Calculated properties

Q: What does PBEsol+D3 give for CdHgSTe [R3m] (at 0.5 GPa)?
A: The minimum optical phonon frequency ω_min at the Γ point (imaginary modes negative) is 15.05 1/cm.

Q: What does rigid-ion Morse (force field) give for rutile GeO₂ (+3.38% [110]/[001] shear strain)?
A: The minimum optical phonon frequency ω_min at the Γ point (imaginary modes negative) is 211.3 1/cm.

Task: estimate the GGA-PBE result for Ca1 F4 Mg1 [Cmmm, #65].
Answer: minimum optical phonon frequency ω_min at the Γ point (imaginary modes negative) 68.35 1/cm, mean electronic dielectric constant ε∞ 2.045 and isotropically averaged refractive index n(λ → ∞) 1.430

Task: estimate the SevenNet-0 (machine-learned potential) result for TiZrCN [P4/mmm] (+1.5% uniaxial strain along [100]).
Answer: minimum optical phonon frequency ω_min at the Γ point (imaginary modes negative) 157.3 1/cm

Q: What does PET-MAD-S 1.6 (machine-learned potential) give for Be3AlPBi2 [P-6m2]?
A: The minimum optical phonon frequency ω_min at the Γ point (imaginary modes negative) is -192.6 1/cm.

Task: estimate the GGA-PBE result for C1 N1 Nb2 [R3̄m, #166] ([0001] axis strained uniaxially by -0.8%).
Answer: minimum optical phonon frequency ω_min at the Γ point (imaginary modes negative) 166.5 1/cm

Task: estimate the LDA result for zincite (ZnO).
Answer: minimum optical phonon frequency ω_min at the Γ point (imaginary modes negative) 90.16 1/cm

Task: estimate the GGA-PBE result for Nb1 Se4 Tl3 [I4̄3m, #217] (fixed Tl₃VSe₄ cell).
Answer: minimum optical phonon frequency ω_min at the Γ point (imaginary modes negative) 30.71 1/cm, mean electronic dielectric constant ε∞ 8.261, isotropically averaged refractive index n(λ → ∞) 2.874 and optical anisotropy Δn (ne − no) 0.000

Q: What does MACE-MPA-0 (machine-learned potential) give for Sn2InN [P63/mmc]?
A: The minimum optical phonon frequency ω_min at the Γ point (imaginary modes negative) is -190.3 1/cm.

Q: What does GGA-PBE give for NbAs [I41md] (+3% uniaxial strain along [100])?
A: The minimum optical phonon frequency ω_min at the Γ point (imaginary modes negative) is 141.6 1/cm.

Q: What does revPBE give for a two-dimensional structure of C (uniaxially strained in-plane by -2%, normal to a shortest lattice vector)?
A: The minimum optical phonon frequency ω_min at the Γ point (imaginary modes negative) is 859.6 1/cm.

Q: What does PET-OMat-S (machine-learned potential) give for Zn2SnSe2Te [I4/mmm]?
A: The minimum optical phonon frequency ω_min at the Γ point (imaginary modes negative) is -115.6 1/cm.

Q: What does PET-MAD-S 1.6 (machine-learned potential) give for In2PSb [R3m]?
A: The minimum optical phonon frequency ω_min at the Γ point (imaginary modes negative) is 44.28 1/cm.

Q: What does PET-MAD-S 1.6 (machine-learned potential) give for ordered Hg₀.₅Zn₀.₅Te [R3m, #160]?
A: The minimum optical phonon frequency ω_min at the Γ point (imaginary modes negative) is 31.87 1/cm.

Task: estimate the GGA-PBE result for Au3 Nb1 Se4 [P4̄3m, #215].
Answer: minimum optical phonon frequency ω_min at the Γ point (imaginary modes negative) 31.64 1/cm

Task: estimate the GGA-PBE result for Cd1 Cl1 I2 Rb1 [P4/mmm, #123] (pressure: 4 GPa).
Answer: minimum optical phonon frequency ω_min at the Γ point (imaginary modes negative) -39.20 1/cm

Q: What does MACE-MPA-0 (machine-learned potential) give for Ir2 Mo2 Ni1 Si4 [P3m1, #156]?
A: The minimum optical phonon frequency ω_min at the Γ point (imaginary modes negative) is 27.76 1/cm.

Q: What does MACE-MPA-0 (machine-learned potential) give for Cu2 Ge1 O6 Sn1 [R3, #146]?
A: The minimum optical phonon frequency ω_min at the Γ point (imaginary modes negative) is 92.54 1/cm.

Task: estimate the PET-OMat-S (machine-learned potential) result for a two-dimensional structure of Al1 As2 B1.
Answer: minimum optical phonon frequency ω_min at the Γ point (imaginary modes negative) -75.54 1/cm

Measurements on unstrained BP (zinc-blende, F-43m) find an electronic permittivity of 8.2.
Task: estimate the PBE+D3(BJ) result for zinc-blende BP (-1.5% uniaxial deformation along [111], cell otherwise fixed).
Answer: minimum optical phonon frequency ω_min at the Γ point (imaginary modes negative) 828.4 1/cm and mean electronic dielectric constant ε∞ 9.185

Task: estimate the PET-OMat-S (machine-learned potential) result for Pd1 Pt1 [P4/mmm, #123] (fixed PdNi cell).
Answer: minimum optical phonon frequency ω_min at the Γ point (imaginary modes negative) 212.5 1/cm

Task: estimate the GGA-PBEsol result for Mo1 Pt1 [P6̄m2, #187] (-3% biaxial strain parallel to (0001), zero out-of-plane strain) (remark: doubtful: differences from other cells or methods may come from unequal k-meshes, smearings or other settings).
Answer: minimum optical phonon frequency ω_min at the Γ point (imaginary modes negative) 158.4 1/cm

Task: estimate the PET-OMat-S (machine-learned potential) result for Ge1 Ir1 Ni1 Si1 [Pm, #6].
Answer: minimum optical phonon frequency ω_min at the Γ point (imaginary modes negative) 82.10 1/cm

Q: What does SevenNet-0+D3(BJ) (machine-learned potential) give for Li3Cl2F [I4/mmm]?
A: The minimum optical phonon frequency ω_min at the Γ point (imaginary modes negative) is -222.3 1/cm.

Task: estimate the GGA-PBE result for Cs2 F6 Mo1 Zn1 [Fm3̄m, #225].
Answer: minimum optical phonon frequency ω_min at the Γ point (imaginary modes negative) -66.45 1/cm

Task: estimate the MACE-MPA-0 (machine-learned potential) result for K1 Pb2 S6 Sc1 [Amm2, #38].
Answer: minimum optical phonon frequency ω_min at the Γ point (imaginary modes negative) -41.88 1/cm

Q: What does GGA-PBE give for Hf1 N1 [P6₃/mmc, #194]?
A: The minimum optical phonon frequency ω_min at the Γ point (imaginary modes negative) is 122.8 1/cm.

Q: What does PET-OMAD-S (machine-learned potential) give for As2 B1 In1 [P4̄m2, #115] (+1.5% equibiaxial strain in (001))?
A: The minimum optical phonon frequency ω_min at the Γ point (imaginary modes negative) is 82.67 1/cm.

Task: estimate the PET-OMAD-S (machine-learned potential) result for a two-dimensional structure of ordered Mg₀.₅Cd₀.₅Br₂.
Answer: minimum optical phonon frequency ω_min at the Γ point (imaginary modes negative) 55.47 1/cm

Q: What does GGA-PBEsol give for α-Zr [P63/mmc]?
A: The minimum optical phonon frequency ω_min at the Γ point (imaginary modes negative) is 67.21 1/cm.

Task: estimate the SevenNet-0 (machine-learned potential) result for CuZnSn2O6 [R3].
Answer: minimum optical phonon frequency ω_min at the Γ point (imaginary modes negative) 67.41 1/cm

Q: What does MACE-MPA-0 (machine-learned potential) give for MgCuZn4O6 [P3m1]?
A: The minimum optical phonon frequency ω_min at the Γ point (imaginary modes negative) is 43.47 1/cm.